Computed values

| formula | space group | case | method | atomic volume [Å³/atom] |
|---|---|---|---|---|
| GeMg$_2$O$_6$Si | R3 | -0.5% biaxial strain in the (0001) plane | DFT-PBEsol | 9.3 |